Computed values

formula, space group, case, functional, result
Ta2Nb2AsP7, P1, -, DFT (r2SCAN), unit cell dimension a 4.754 angstrom; b-axis lattice constant 6.608 angstrom; lattice parameter c 6.884 angstrom; density ρ 7.131 g cm⁻³; average distance from each atom to its closest neighbor 2.477 angstrom
MoTiCSi, R3m, at 3 GPa, DFT (r2SCAN), unit cell dimension a 3.054 angstrom; lattice parameter c 19.08 angstrom; density ρ 5.944 g cm⁻³; average distance from each atom to its closest neighbor 2.236 angstrom; minimum first-shell coordination distance d_min of Mo 2.114 angstrom; longest Mo–neighbour distance in the first coordination sphere 2.114 angstrom